β-Si3N4(0001) surface with 6.0 NH2/nm² and 6.0 NH/nm², reaction B-N-H* + AlCl3 → B-N-AlCl2* + HCl (next cycle's ligand exchange; following N-H* + BCl3 → N-BCl2* + HCl and then N-BCl2* + NH3 → N-BCl(NH2)* + HCl and then N-BCl(NH2)* + NH3 → N-B(NH2)2* + HCl; the grafted B is bonded to one NH of the surface), computational cell spanning 1.50 nm^2
functional: r²SCAN+rVV10
remark: so low a frequency is only rough
lower bound on the magnitude of the TS imaginary frequency: 27 cm⁻¹